DFT results

When SnInCuS4 thiospinel (Imma, No. 74) is calculated with r2SCAN, the crystal density is 4.85 g/cm³, the energy above the convex hull of competing phases is -17 meV/atom and the cohesive energy is 3.65 eV/atom. Measurements on SnInCuS4 (cubic, Fd-3m) find a density of 4.86 g/cm³ (direct density measurement).
When YMgS2 (R-3m) is calculated with r2SCAN+rVV10, from the optical spectrum, the free-carrier plasma energy is 4.31 eV.
When Ti2ThO6 (P-31m, No. 162) is calculated with r2SCAN+rVV10, the crystal density is 6.28 g/cm³, the energy above the convex hull of competing phases is 19 meV/atom and the cohesive energy is 7.35 eV/atom. Experiment gives Ti2ThO6 (C2/m) a density of 6.13 g/cm³ (synthetic, calcined hydroxides, X-ray diffraction).
We ran r2SCAN+rVV10 on TcMoTe2 (Pm, No. 6) and found that its enthalpy of formation is -0.3 eV/atom.